DFT results

* low-density amorphous InGaZnO$_4$ (4.75 g/cm³), Ga atom (neighbours O at 1.84, 1.84, 1.85 and 1.85 Å; nearest metal Ga at 2.88 Å; 5.58 Å from the defect) at an O vacancy (charge +1; the missing O was bonded to 1 In, 1 Ga and 2 Zn; nearest metals Zn at 2.1 Å, Ga at 2.2 Å, In at 2.4 Å, Zn at 2.9 Å and Zn at 2.9 Å): HSE06 on r²SCAN geometries (remark: a learned potential made the glass; this form is never the stable one in HSE06) net s spin on the atom (in its PAW sphere) 0.004 electrons, net p spin on the atom (in its PAW sphere) 0.004 electrons, net d spin on the atom (in its PAW sphere) 0.001 electrons
* α-cristobalite SiO$_2$(101) slab with single (Q3) silanols at a coverage of 4.9 nm⁻², C atom (in C12H30HfN3; bonded to 2 H, N and C; one of 6 alike) of the adsorbed product of the step O-H* + Hf(NEt2)4 → O-Hf(NEt2)3* + HNEt2, coverage 0.61 per nm²: HSE06 ΔSCF on r²SCAN+rVV10 geometries (remark: its lab check passed, but had no case like this; the product may have lower forms) core-level C 1s binding energy (from the vacuum level of the adsorbate-free surface, calibrated to one measured line) 290.57 eV
* dissociation of adsorbed SiH$_3$ into adsorbed SiH$_2$ and H on Mo(111): harmonic transition-state theory on r²SCAN+rVV10//rev-vdW-DF2 (remark: the same calculation in rev-vdW-DF2 missed its lab check on barriers) log10 of the forward rate constant in s⁻¹ (200 °C) 10.9, log10 of the forward rate constant in s⁻¹ (300 °C) 11.3, log10 of the forward rate constant in s⁻¹ (400 °C) 11.6, log10 of the backward rate constant in s⁻¹ (300 °C, per site at unit coverages) 8.3
* P at the (10-13)[1-210] symmetric tilt grain boundary in hcp Ru, one solute atom per 0.67 nm²: PBEsol (remark: only its sign in r2SCAN was checked against measurements) Rice-Wang change in the work of separation per solute atom (negative if embrittling) (solute at its most stable site on either fracture surface) -2.00 eV
* a-HfO$_2$ surface, F surface density 6.7 nm⁻², reaction HfI* + F* + SiI4(g) → HfI2* + SiFI3(g) at a top Hf atom (originally bonded to 5 F and 1 O), 1.19 nm² cell: HSE06-D3(BJ)//r²SCAN+rVV10 (remark: not checked against measurements; a state may be metastable; one patch of a glass that a learned potential made; the surface is metastable, as it has a lower form) reaction energy of the ligand's uptake -0.15 eV
* reaction Ir(EtCp)* → Ir* + (EtCp)* on Ir(111): rev-vdW-DF2 (remark: the saddle has no imaginary mode on a rigid slab; DFT didn't follow the whole path) Ir-C distance in the transition state (breaking bond) 2.42 Å, net Bader charge on the adsorbate in the transition state -0.20 e, zero-point correction to the forward barrier -0.09 eV
* β-CSi, silicon-site ruthenium, with the pure elements as reservoirs: HSE06 (remark: a hybrid suits this metal reservoir poorly; not checked against measurements) formation energy with Fermi level in mid gap 3.77 eV, most stable charge with Fermi level in mid gap 0.00 e, formation energy with Fermi level at valence band top (charge +2) 2.93 eV, formation energy with Fermi level at valence band top (charge +1) 2.96 eV, formation energy with Fermi level at valence band top (charge 0) 3.77 eV
* amorphous In-Ga-Zn oxide (In:Ga:Zn = 1:1:2), Ga atom (bonded to 4 O; 3.68 Å from the defect) at interstitial H (charge -1; as a hydroxyl; nearest metals Zn at 2.4 Å, Ga at 2.6 Å, Ga at 2.7 Å, Zn at 3.0 Å and Ga at 3.0 Å): r2SCAN (remark: not checked against measurements; a learned potential made the glass; metals trap two of the electrons, and in HSE06 such forms are almost never as stable as charge +1; without the cell's charged background, about 0.2 eV higher per unit of positive charge; with the core hole its sign may differ) initial-state Ga 1s binding-energy shift (relative to its element's mean in the defect-free film) 0.35 eV, initial-state Ga 1s binding-energy shift (relative to the same atom without the defect) 0.16 eV
* OH-terminated amorphous Al$_2$O$_3$ (7.2 OH nm⁻²), reaction Mo(CO)6 → Mo(CO)5* + CO at a full inhibitor layer of butyl(dimethylamino)dimethylsilane (bound by SiMe2(nBu)(NMe2) + H* → SiC6H15* + C2H7N; 2.7 per nm²), less one molecule per cell,, 1.11 nm² cell: rev-vdW-DF2//r²SCAN+rVV10 (remark: not checked against measurements; one patch of a glass that a learned potential made; the reference layer relaxed to a lower form; the slab has a lower form) transition-state energy (relative to the separated reactants) 1.42 eV, activation barrier (from the adsorbed state) 1.82 eV, reaction energy (from the separated reactants to the adsorbed products) 0.56 eV, reaction energy (from the separated reactants to the separated products) 0.70 eV
* amorphous In-Ga-Zn oxide (In:Ga:Zn = 1:1:4), Ga atom (bonded to 4 O; 3.38 Å from the defect) at an O vacancy (charge 0; the missing O was bonded to 1 Ga and 2 Zn; nearest metals Ga at 1.5 Å, Zn at 1.7 Å, Zn at 1.7 Å, Zn at 3.4 Å and Zn at 3.4 Å): LAK on r²SCAN geometries (remark: such values missed their lab check; a learned potential made the glass; the sign means little, as η is near 1) quadrupole coupling C_Q of ⁷¹Ga -8.3 MHz